{"formula": "substitutional P on the Se site of freestanding single-layer Janus MoSSe (2H phase)", "xc": "hybrid DFT (HSE06)", "remark": "the carrier is lower when delocalised; such values missed their lab check", "transition level above valence band (+1/0) [eV]": -0.37, "transition level below conduction band (+1/0) [eV]": 2.47, "transition level relative to the vacuum level (+1/0) [eV]": -6.43}
{"formula": "binding of F⁻ to [YF3(H2O)4] in water to give [YF4(H2O)3]⁻ and H2O", "xc": "ωB97M-V/SMD//B3LYP-D4 with 12 explicit outer waters", "remark": "this method missed its lab check; the method's mean absolute error on like measurements is 1.8 log units", "log10 of the binding constant at 25 °C": 2.3, "standard Gibbs energy of reaction at 25 °C [kJ/mol]": -13.1}
{"formula": "(001)-(2×1) surface of Ge, clean away from the reaction site", "case": "reaction SiH2* → SiH* + H* (decomposition of an adsorbed fragment; the group's H moves to a surface Ge atom that is bonded to its site) bridging neighbouring atoms of two dimers in one row (Ge and Sn), in-plane supercell area 2.56 nm²", "xc": "RPBE//r2SCAN+rVV10", "remark": "r2SCAN+rVV10 missed its lab check on barriers; other bonds change too; the surface rearranged as it relaxed", "reverse barrier [eV]": 0.14}
{"formula": "Ge(100)-(2×1) with one Cl on each dimer atom and adsorbed Mo(CO)6", "case": "not dissociated, surface concentration 0.78E14 cm-2", "xc": "r2SCAN+rVV10", "shortest nonbonded distance from adsorbate C to surface Cl [Å]": 3.25, "largest change in Mo-C bond length on adsorption [Å]": -0.012}
{"formula": "clean Ru(0001)", "case": "Si atom (bonded to 4 Cl) of intact adsorbed SiCl4, coverage 0.99 × 10¹⁴ cm⁻²", "xc": "r2SCAN ΔSCF on r2SCAN+rVV10 geometries", "remark": "not checked against measurements; at best metastable, as a reacted form is lower", "core-level Si 2p3/2 binding-energy shift (relative to Si bonded to 4 Cl in gaseous SiCl4, after adding the adsorbate-free surface's work function) [eV]": -1.82, "initial-state part of the Si 2p3/2 shift (relative to Si bonded to 4 Cl in gaseous SiCl4, after adding the adsorbate-free surface's work function) [eV]": 1.36, "final-state (screening) part of the Si 2p3/2 shift (relative to Si bonded to 4 Cl in gaseous SiCl4, after adding the adsorbate-free surface's work function) [eV]": -3.18}
{"formula": "NbRh3", "sg": "P63/mmc", "case": "(0001) top surface, current along [11-20], single crystal with fully diffuse surfaces", "xc": "r2SCAN + a Boltzmann size-effect model", "remark": "not checked against measurements; its bulk resistivity comes from a calculation that missed its lab check", "thin-film resistivity at 295 K (5 nm thick) [μΩ cm]": 18.6, "thin-film resistivity at 295 K (10 nm thick) [μΩ cm]": 15.2, "thin-film resistivity at 295 K (20 nm thick) [μΩ cm]": 13.3}
{"formula": "4H-SiC", "sg": "#186", "case": "Ta in an interstitial position, 4H polytype, charge 0, spin 1/2, about C3v symmetry, nucleus: C with 4 Si at 1.87 to 1.89 Å, 5.03 Å from the atom with the most spin, mean of 3 alike", "xc": "r2SCAN on HSE06 geometries", "remark": "in a test radical the isotropic part was over 25% off the all-electron value", "isotropic ¹³C hyperfine coupling a [MHz]": 12.4, "axial ¹³C hyperfine coupling b (A∥ = a + 2b) [MHz]": 0.58}
{"formula": "gas-phase ion-pair formation e⁻ + HfCpCl → HfCp⁺ + Cl⁻ + e⁻", "xc": "PBE0-D3(BJ)//ωB97X-D3(BJ)", "remark": "not checked against measurements; a ground state's spin is unsure", "thermochemical threshold energy at 0 K [eV]": 7.85}
{"formula": "Co-doped tetragonal (P42/nmc) ZrO2 with Co on 6.25% of cation sites and compensating vacancies on 3.12% of O sites", "case": "cell and ions relaxed to zero stress, single Zr30Co2O62 SQS cell", "xc": "DFT (r2SCAN)", "remark": "not checked against measurements", "computed band gap (counting any defect levels) [eV]": 2.34}
{"formula": "gas-phase DEA reaction GeH2I + e⁻ → GeH2⁻ + I", "xc": "PBE0-D3(BJ)//ωB97X-D3(BJ)", "remark": "not checked against measurements", "thermochemical threshold energy at 0 K [eV]": 0.85}
{"formula": "alpha-Si3N4", "case": "In substitutional on Si, at the 6c position, 4 × N at ⟨d⟩ = 1.74 Å", "xc": "DD-RSH-CAM", "remark": "the carriers may be the host's own; a charge may not be stable; this method missed its lab check", "transition level above valence band (-1/-3) [eV]": 6.51, "transition level below conduction band (-1/-3) [eV]": 0.74}
{"formula": "Ti3P-type Nb3Si", "sg": "#86", "xc": "optB88-vdW//rev-vdW-DF2", "harmonic enthalpy of formation at 298 K [eV/atom]": -0.379}
{"formula": "intermediate 1 for Si-N scission in SiF3-N(SiH3)2 (Si3N4 cluster model) by aqueous H2PO4⁻", "case": "3 further explicit waters, etchant at 1 mol/L, associative path; at this point: adduct", "xc": "B3LYP-D4/C-PCM", "Si-N distance (bond to the leaving group) [Å]": 1.714, "Si-O distance (new bond) [Å]": 1.962, "angle between the new bond and the bond to the leaving group [degrees]": 90}
{"formula": "ε-TaN(10-11) surface reaction TaNBr3(ad) + H(ad) → TaNBr2(ad) + HBr(ad) (N termination)", "xc": "RPBE//rev-vdW-DF2", "remark": "only an estimate, as no saddle converged", "activation barrier from the separately adsorbed reactants [eV]": 2.24}
{"formula": "Ga-As scission by HOAc (aqueous, GaAs modeled as the cluster Ga(OH)2(H2O)-AsH2)", "case": "3 extra explicit H2O, [etchant] = 1 M, incoming ligand coordinates to the metal first", "xc": "PBE0-D3(BJ)/SMD//B3LYP-D4", "remark": "this method missed its lab check; a lower path may exist; the metal has fewer neighbors than in many solids, so may react far more easily than its film; the metal may hold too few waters; ωB97M-V's barriers on metals are below measured ones", "Gibbs energy barrier at 25 °C (largest rise from the reactants or any minimum reached first) [kJ/mol]": 85.9, "log10 of the Eyring rate per bond in s⁻¹ (25 °C, 1 mol/L of etchant)": -2.2}
{"formula": "Si-terminated tetragonal WSi2(112) with one W atom 3.1 Å below the surface replaced by I", "xc": "rev-vdW-DF2", "remark": "this method missed its lab check on pure metals; metastable, as a structure with a displaced host atom lies over 1 eV lower", "substitution energy (I taken from gaseous HI minus ½ H2, W returned to solid W) [eV]": 5.73}
{"formula": "cubic BP", "case": "Cr substitutional on B, charge state +1, 2 unpaired electrons, free-carrier scattering neglected", "xc": "HSE06 (partly with r2SCAN force constants) + T-matrix and Boltzmann transport", "remark": "the same calculation in r2SCAN missed its lab check on dopants that give free carriers; leaves out scattering by the defect's spin or reorientation; from a small supercell, whose images affect the defect strongly", "threshold defect concentration (lowering the lattice thermal conductivity at 300 K by 10%) [cm⁻³]": 1.3e+18, "threshold defect concentration (lowering the lattice thermal conductivity at 300 K by 50%) [cm⁻³]": 2.6e+19}
{"formula": "SiH(GeH3)(OH)-GeH3 (SiGe cluster model) + H2O at TS1 of aqueous Si-Ge bond cleavage", "case": "3 further explicit waters, in pure water, direct path with no adduct; at this point: Si-O forms, Si-Ge breaks and H transfer", "xc": "B3LYP-D4/C-PCM", "Si-Ge distance (bond to the leaving group) [Å]": 3.104, "magnitude of the imaginary frequency [cm-1]": 68, "Si-O distance (forming bond) [Å]": 1.722, "angle between the forming bond and the bond to the leaving group [degrees]": 178}
{"formula": "A-type La2O3", "case": "Y substitutional on La, lowest-energy structure taken separately for each charge", "xc": "DD-r2SCAN", "remark": "not checked against measurements", "relaxation volume (charge +1, Fermi level at the valence band top) [Å³]": -3.7, "relaxation volume (charge +1, Fermi level at the conduction band bottom) [Å³]": -3.3}
{"formula": "Cu2O(100) with 5.6 bridging OH per 100 Å² (model for the native oxide on copper)", "case": "reaction O-H* + MoCl5 → O-MoCl4* + HCl at a full inhibitor layer of acetic acid (bound by AcOH + OH* → C2H3O2* + H2O; 5.6 per nm²), less one molecule per cell,, in-plane cell area 1.43 nm²", "xc": "optB88-vdW//r2SCAN+rVV10", "remark": "not checked against measurements; the separated products may be too high", "reaction energy (from the separated reactants to the separated products) [eV]": -0.77}
{"formula": "wet-etch step in which HF(aq) cleaves the Ga-O bond of Ga(OH)2(H2O)-OSn(OH)3 (a cluster standing in for IGZO, ITO or another oxide of In, Ga, Zn or Sn)", "case": "3 extra explicit H2O, [etchant] = 1 M, incoming ligand coordinates to the metal first", "xc": "LC-ωPBE-D3(BJ)/SMD//B3LYP-D4", "remark": "this method missed its lab check; includes the metal's uptake of water; the metal may hold too few waters; forms with a further bridge, which can be much lower, were left out", "Gibbs energy of the reactant complex relative to the separated reactants (25 °C) [kJ/mol]": -29.8, "Gibbs energy of the first transition state relative to the separated reactants (Ga-F forms and H transfer, 25 °C) [kJ/mol]": -7.1, "Gibbs energy of the intermediate relative to the separated reactants (with the bond whole and a new group other than water on the metal, 25 °C) [kJ/mol]": -80.1, "Gibbs energy of the second transition state relative to the separated reactants (Ga-O breaks, 25 °C) [kJ/mol]": -30.8, "Gibbs energy of the product complex relative to the separated reactants (25 °C) [kJ/mol]": -45.6}
{"formula": "amorphous SiBCN with 8% H (modelled as Si28B24N54C8H10)", "case": "reaction B-C + NH3 → B-NH2 + H-C of one molecule with one B-C bond, at one 1.57 Å bond picked as typical, with the attacked B bonded to 2 N and 1 C, and the leaving C to 2 B and 2 Si at angles of 108°, 113° and 114° to the bond, at the transition state", "xc": "r2SCAN+rVV10", "remark": "the glass is a bond-switching model", "imaginary wavenumber with the rest of the glass held still [cm-1]": 948, "distance from the attacked B to the leaving C [Å]": 2.74, "distance from the attacked B to the molecule's N [Å]": 1.45, "distance from the molecule's N to the transferred H [Å]": 1.21, "distance from the leaving C to the transferred H [Å]": 1.62}
{"formula": "monoclinic Ga2O3", "case": "vacant O lattice site, O_3c site (2 oct. Ga nearest neighbors), charge +2 e, defect conc. 1E20/cm³, w/o free-carrier scattering, directional avg.", "xc": "HSE06 (partly with r2SCAN force constants) + T-matrix and Boltzmann transport", "remark": "the same calculation in r2SCAN missed its lab check on dopants that give free carriers; the defect's scattering is probably a little low; probably a little high, from the phonon mesh; a lower structure may have been missed; this charge state may not be the stable one", "reduction of the lattice thermal conductivity at 300 K [%]": 29, "added thermal resistivity at 300 K [m K/kW]": 25}
{"formula": "aqueous-phase H2O2 oxidation of the Si(SiH3)(OH)F-SiH3 cluster model of Si at its Si-Si bond", "case": "1 M etchant, +3 explicit H2O, multi-step oxidation", "xc": "DLPNO-CCSD(T)/CBS//B3LYP-D4 plus ωB97M-V/SMD solvation", "remark": "this method missed its lab check", "Gibbs energy barrier at 25 °C (largest rise from the reactants or any minimum reached first) [kJ/mol]": 90.9, "log10 of the Eyring rate per bond in s⁻¹ (25 °C, 1 mol/L of etchant)": -3.1}
{"formula": "R3m InGaZnO4 with 25% of the Zn atoms replaced by La (3.1×10²¹ cm⁻³)", "case": "gallium and zinc occupying different crystal layers, neutral dopant superlattice, r2SCAN cell parameters of the undoped host, SOC excluded", "xc": "LAK on r2SCAN geometries", "remark": "the same calculation in HSE06 missed its lab check", "computed change in the band gap (undoped host with as many electrons in jellium) [eV]": 0.034, "rise of the absorption edge (undoped host with as many electrons in jellium) [eV]": 2.003, "optical effective mass (undoped host with as many electrons in jellium) [m_e]": 0.644, "unscreened plasma energy (undoped host with as many electrons in jellium) [eV]": 2.56}
{"formula": "Sr,Mo-codoped polar orthorhombic ZrO2 (Pca2₁) with 6.25% Sr and 6.25% Mo on the cation sites", "case": "cell and ions relaxed to zero stress, single Zr28Sr2Mo2O64 SQS cell", "xc": "r2SCAN+rVV10", "effective coordination number of Sr": 6.9, "mean bond length of Sr [Å]": 2.398, "effective coordination number of Zr": 6.5, "mean bond length of Zr [Å]": 2.142, "effective coordination number of Mo": 5.6, "mean bond length of Mo [Å]": 1.938}
{"formula": "monoclinic HfO2", "sg": "#14", "case": "Fe in an interstitial position, charge 0, spin 1, about C1 symmetry, nucleus: O with 1 Fe at 2.04 Å and 4 Hf at 2.16 to 2.32 Å, 2.04 Å from the atom with the most spin", "xc": "hybrid DFT (HSE06)", "principal ¹⁷O hyperfine value (smallest in size) [MHz]": -9.59, "principal ¹⁷O hyperfine value (middle in size) [MHz]": -9.82, "principal ¹⁷O hyperfine value (largest in size) [MHz]": -12.2, "core-polarization part of the isotropic ¹⁷O hyperfine coupling [MHz]": 0.55}
{"formula": "a-In–Ga–Zn–O with cation ratio In:Ga:Zn = 10:1:1", "case": "In atom (bonded to 6 O; 3.15 Å from the defect) at interstitial H (charge +1; as a hydroxyl; nearest metals In at 2.5 Å, In at 2.7 Å, Zn at 2.7 Å, In at 2.9 Å and In at 3.1 Å)", "xc": "DFT (r2SCAN)", "remark": "such values missed their lab check, which had only other elements; a learned potential made the glass; the sign means little, as η is near 1", "quadrupole coupling C_Q of ¹¹⁵In [MHz]": -188, "field-gradient asymmetry η": 0.90}
{"formula": "reaction of adsorbed NH3 with adsorbed I to produce adsorbed NH2 and HI on the Mo/N-terminated (001) surface of β-Mo2N", "xc": "rev-vdW-DF2", "remark": "not checked against measurements; the program warned about an electronic state", "reaction energy (each species adsorbed separately) [eV]": 2.10}
{"formula": "a-In–Ga–Zn–O with cation ratio In:Ga:Zn = 1:1:2", "case": "Ga atom (bonded to 4 O; 2.56 Å from the defect) at interstitial H (charge -1; as a hydroxyl; nearest metals Zn at 2.3 Å, Zn at 2.4 Å, In at 2.5 Å, Ga at 2.6 Å and Ga at 2.8 Å)", "xc": "DFT (r2SCAN)", "remark": "such values missed their lab check; a learned potential made the glass; it may ionize in a larger cell; metals trap two of the electrons, and in HSE06 such forms are almost never as stable as charge +1", "quadrupole coupling C_Q of ⁷¹Ga [MHz]": 12.4, "field-gradient asymmetry η": 0.44}
{"formula": "rutile SnO2", "sg": "#136", "case": "O self-interstitial, charge +1, spin 1/2, about C1 symmetry, nucleus: Sn with 6 O at 2.04 to 2.09 Å, 3.41 Å from the atom with the most spin", "xc": "r2SCAN on HSE06 geometries", "remark": "the isotropic part lacks core polarization", "isotropic ¹¹⁹Sn hyperfine coupling a [MHz]": -5.16, "axial ¹¹⁹Sn hyperfine coupling b (A∥ = a + 2b) [MHz]": -0.74}
{"formula": "a-In–Ga–Zn–O with cation ratio In:Ga:Zn = 3:1:2", "case": "In atom (neighbours O at 2.12, 2.14, 2.17, 2.19, 2.25 and 2.36 Å; nearest metal Zn at 3.02 Å; 3.52 Å from the defect) at interstitial H (charge 0; as H on metal; nearest metals Zn at 1.7 Å, Zn at 1.9 Å, In at 2.7 Å, Ga at 3.1 Å and In at 3.3 Å)", "xc": "LAK on r2SCAN geometries", "remark": "a learned potential made the glass; the structure isn't a minimum in HSE06; the isotropic part lacks core polarization; this form is never the stable one in HSE06", "isotropic ¹¹⁵In hyperfine coupling [MHz]": -36.5, "principal ¹¹⁵In hyperfine value (smallest in size) [MHz]": -35.7, "principal ¹¹⁵In hyperfine value (middle in size) [MHz]": -36.4, "principal ¹¹⁵In hyperfine value (largest in size) [MHz]": -37.3}